Calculated properties

Task: estimate the r2SCAN+rVV10 result for S2 Se1 Te1 Zn4 (I-42m).
Answer: average electron effective mass 0.17 m_e

Q: What does r2SCAN give for Al1 O1 P1 Se3 (P1) (remark: doubtful)?
A: The average electron effective mass is 0.83 m_e.

Task: estimate the WC result for RbSnAs (P3m1).
Answer: average electron effective mass 0.15 m_e

Q: What does PBEsol+D3(BJ) give for Ba4Ge2SeS7 (P1) (remark: doubtful)?
A: The average electron effective mass is 0.71 m_e.

Task: estimate the PBEsol result for Ag1 Co2 Cu1 O4 (P-6m2).
Answer: average electron effective mass 0.57 m_e

Task: estimate the r2SCAN+D3(BJ) result for Cs3 H4 K1 O4 (P1).
Answer: average electron effective mass 0.40 m_e

Q: What does PBEsol give for I4 In2 Pb1 (C2/m)?
A: The average electron effective mass is 0.39 m_e.

Q: What does PBEsol give for Ba1 O6 Sr2 Zn3 (C2)?
A: The average electron effective mass is 0.36 m_e.

Q: What does r2SCAN give for In2 N3 Sc1 (Cmc2_1)?
A: The average electron effective mass is 0.23 m_e.

Q: What does HISS give for Mg3ZnGe4As8 (P1)?
A: The average electron effective mass is 0.13 m_e.

Task: estimate the r2SCAN result for NiCr2SnO6 (R3) (remark: doubtful).
Answer: average electron effective mass 2.14 m_e

Task: estimate the rMGGAC result for Al5 As1 P2 Sb2 (P1) (remark: doubtful).
Answer: average electron effective mass 0.34 m_e

Q: What does PBEsol give for As2 Au1 Cs4 Li1 (C2/m) (remark: doubtful)?
A: The average electron effective mass is 0.40 m_e.

Task: estimate the r2SCAN result for As2 Ga1 In4 P3 (R3m).
Answer: average electron effective mass 0.05 m_e

Q: What does HISS give for Na1 Rh1 Te2 (R-3m)?
A: The average electron effective mass is 0.37 m_e.

Q: What does r2SCAN+D4 give for Al2 Ba2 Mg1 O6 (R-3m)?
A: The average electron effective mass is 0.41 m_e.